Computed values

HISS gives a Ti-on-Y substitution (TiY) in cubic Y2O3 (space group Ia-3) (on the Y site with 6 O neighbours at a mean 2.28 Å, net spin 1 μB at charge +2 and 0 μB at charge +1, in a metastable form at charge +1) (remark: such values missed their lab check) a ħω_eff, charge state q = +2, along the +2/+1 configuration coordinate of 31 meV, a lattice relaxation energy in charge state +1, starting from the relaxed structure of charge state +2 of 1.55 eV, a Huang–Rhys factor in charge state +1, starting from the geometry of charge state +2 of 44, a ħω_eff, charge state q = +1, along the +2/+1 configuration coordinate of 31 meV and a free-to-bound emission linewidth at 0 K (electron capture in charge state +2) of 0.52 eV.
DD-r2SCAN predicts that Sc on Hf's site in HfSiO4 (space group I41/amd) (net spin 2 μB at charge +1 and 1 μB at charge 0) (remark: the same atoms are lower as another defect; such values missed their lab check) has a ħω_eff, charge state q = +1, along the +1/0 configuration coordinate of 34 meV, a lattice relaxation energy in charge state 0, starting from the relaxed structure of charge state +1 of 1.46 eV, a Huang–Rhys factor in charge state 0, starting from the geometry of charge state +1 of 32, a ħω_eff, charge state q = 0, along the +1/0 configuration coordinate of 40 meV and a free-to-bound emission linewidth at 0 K (electron capture in charge state +1) of 0.57 eV.
r2SCAN meta-GGA gives a S-on-O substitution (SO) in ordered Hf0.5Zr0.5O2 (space group Pc) (on the O site with 2 Hf + 1 Zr neighbours at a mean 2.11 Å, net spin 1 μB at charge +3 and 0 μB at charge +2, in a metastable form at charge +2) (remark: one charge is never the lowest (negative U); such values missed their lab check) a ħω_eff, charge state q = +3, along the +3/+2 configuration coordinate of 29 meV, a lattice relaxation energy in charge state +2, starting from the relaxed structure of charge state +3 of 1.47 eV, a Huang–Rhys factor in charge state +2, starting from the geometry of charge state +3 of 41, a ħω_eff, charge state q = +2, along the +3/+2 configuration coordinate of 32 meV and a free-to-bound emission linewidth at 0 K (electron capture in charge state +3) of 0.62 eV.
DD-r2SCAN predicts that a Sr-on-Hf substitution (SrHf) in orthorhombic HfO2 (space group Pca2_1) (net spin 1 μB at charge -1 and 0 μB at charge -2) (remark: one charge is never the lowest (negative U); such values missed their lab check) has a ħω_eff, charge state q = -1, along the -1/-2 configuration coordinate of 30 meV, a lattice relaxation energy in charge state -2, starting from the relaxed structure of charge state -1 of 1.68 eV, a Huang–Rhys factor in charge state -2, starting from the geometry of charge state -1 of 48, a ħω_eff, charge state q = -2, along the -1/-2 configuration coordinate of 31 meV and a free-to-bound emission linewidth at 0 K (electron capture in charge state -1) of 0.63 eV.